DFT results

Crystal  Space group  System  Functional  Computed minimum vertical band gap [eV]
(100) zinc(II) sulfate surface  I-4  10.0 Å thick  HSE06@PBE  6.199